crystal & symmetry & system & method & remark & result \\
\hline
Pu-Ir compound Pu$_2$Ir & P31m, No. 157 & Cu at the Ir position (site 2 of 2), 1 in 9 & PET-OMat-S (machine-learned potential) & - & substitution energy 1.68 eV \\
Fe3Ge & Pm-3m & Re substituting for Fe, 1 in 24 & DFT (r2SCAN) & - & lattice constant a 3.673 Å; mean distance from the doped site to its 12 nearest neighbours 2.627 Å; change in volume per atom 0.501 % \\
Ca-Y compound CaY$_3$ & P6$_3$/mmc, No. 194 & (10$\bar{1}$0) surface plane, 12.6 Å film & DFT (LDA) & doubtful: it includes the strain energy of another functional's geometry & surface energy 0.95 J/m2 \\
stannite CdCu$_2$GeSe$_4$ & I$\bar{4}$2m, No. 121 & Ag at the Cd position, 1 in 5 & vdW-DF-C09 & - & computed gap between filled and empty levels 0.000 eV \\
Ag3Zn3Al & P63/m & - & DFT (PBEsol) & - & volume 15.2 Å³/atom \\
ordered GaP$_{0.625}$As$_{0.375}$ & P3m1, No. 156 & neutral P on the Ga site (site 3 of 8), 48-atom cell, from the pure elements & hybrid DFT (HSE06) & doubtful: it includes the strain energy of another functional's geometry & formation energy 3.03 eV \\
ordered Mg$_{0.5}$Hg$_{0.5}$GaAlS$_3$Se & P1, No. 1 & - & PET-OMat-S (machine-learned potential) & - & shear modulus (Hill average) 21.32 GPa; Young's modulus (Hill average) 53.58 GPa; highest zone-centre vibration of the computed cell 439.6 cm⁻¹; energy of mixing from HgGaAlS3Se and MgGaAlS3Se in the P1 structure 0.082 meV/atom; Poisson's ratio (Hill average) 0.257; longitudinal speed of sound in a polycrystal 4.140 km/s \\
VFePt2 & P4/mmm & neutral V vacancy, 32-atom cell & DFT (r2SCAN) & doubtful & mean outward shift of the defect site's first shell of neighbours -0.019 Å; largest shift of a host atom 0.041 Å \\
HgPtCl6 & C2/m & sheet, 3 layers & vdW-DF2 & - & electron affinity 5.63 eV \\
hafnium vanadium indium carbide (HfV$_3$In$_2$C$_2$) & P3m1, No. 156 & - & DFT (PBEsol) & - & bulk modulus 150 GPa \\
lanthanum cobalt aluminum oxide (La$_2$CoAlO$_6$) & R$\bar{3}$, No. 148 & (11$\bar{2}$0) surface plane, 5.4 Å film & r²SCAN+rVV10 & - & largest spin moment on one atom 2.906 μB \\
Mg-Rh-Ni-In compound Mg$_3$Rh$_2$NiIn$_3$ & P$\bar{6}$2m, No. 189 & - & DFT (r2SCAN) & - & volume 17.4 Å³/atom \\
Ti-Mo-Bi compound Ti$_4$MoBi & C2/m, No. 12 & (010) surface plane, 3.4 Å film & r²SCAN+SOC & - & density of states within about 0.2 eV of the Fermi level 1.560 states/eV per atom \\
Hf5Ru3 & P4/mmm & Pd substituting for Ru (site 1 of 2), 1 in 12 & MS-PBEl & doubtful: it includes the strain energy of another functional's geometry & substitution energy 0.04 eV \\
Ta5Ru6Ni & Immm & neutral Ru vacancy (next to 1 Ni, 5 Ru and 7 Ta), 24-atom cell, from the pure elements & r²SCAN+rVV10 & - & formation energy 2.02 eV \\
Ba-In-Ga-Sn compound Ba$_2$In$_3$Ga$_4$Sn & C222, No. 21 & Li at the Ga position (site 2 of 3), 1 in 12 & DFT (r2SCAN) & - & lattice constant a 6.881 Å; lattice constant b 6.901 Å; lattice constant c 11.19 Å; mean distance from the doped site to its 4 nearest neighbours 2.835 Å; change in volume per atom 0.049 % \\